Computed values

HSE06 hybrid DFT gives V_N near the Si3N4/Al0.25Ga0.75N interface on the polar faces of Al0.25Ga0.75N (1.2 Å into the amorphous Si3N4 from interface 1, the metal face, (0001), of Al0.25Ga0.75N against Si3N4, at a site bonded to 1 Ga + 2 Si) (remark: one site in one model; the glass itself may hold the carrier; this method missed its lab check; includes rebonding) an ε_vert(0→-1) − E_VBM(Al0.25Ga0.75N) of 4.32 eV, an energy gained by relaxing the defect in charge state -1 from the geometry of charge state 0 of 1.17 eV, an ε_vert(-1→0) − E_VBM(Al0.25Ga0.75N) of 1.59 eV, an energy gained by relaxing the defect in charge state 0 from the geometry of charge state -1 of 1.56 eV and a mass-weighted distortion ΔQ (0/-1) of 8.5 amu^½ Å.